Computed values

pseudomorphic Ir on clean ZrN(100); r2SCAN+rVV10 (remark: this method missed its lab check on wetting; a stack has a lower form in a 2×2 cell); incremental formation energy per atom of layer 2 vs. unstrained bulk metal 0.67 eV; incremental formation energy per atom of layer 3 vs. unstrained bulk metal -0.16 eV
clean (0001) facet of Co, reaction Hf(NMe2)4 → C8H23HfN4* + H* (by C-H scission; Hf(NMe2)4 = tetrakis(dimethylamido)hafnium) at a full inhibitor layer of acetic acid (bound by AcOH → C2H3O2* + ½ H2; 6.8 per nm²), less one molecule per cell,, 1.47 nm² surface unit cell, gas-phase pressure of 10 Pa; transition-state theory on optB88-vdW//r2SCAN+rVV10 (remark: not checked against measurements; a product has no bond to the surface, and might desorb; an unconfirmed saddle; assumes that the H is carried off; with estimated vibrations); log10 of net reaction events per site per second at 150 °C, disregarding competing reactions -12.3; log10 of net reaction events per site per second at 250 °C, disregarding competing reactions -11.0; log10 of net reaction events per site per second at 350 °C, disregarding competing reactions -10.1
bixbyite In2O3 (space group Ia-3), Hf on In's site next to a vacancy of In, charge -2, on the In site with 6 O at 2.18 Å and the In site with 6 O at 2.13 to 2.23 Å, atom: Hf with 6 O at 1.97 to 2.24 Å, part of the defect; r²SCAN; QTAIM atomic charge of Hf in the ground state 2.60 e
rhombohedral indium gallium zinc oxide (ZnInGaO4) (space group R3m, No. 160), Al dopant on a Zn site; HSE06 (remark: a further charge may be stable; this method missed its lab check); q_max (stable charge states) 1 e; lowest stable charge state 0.00 e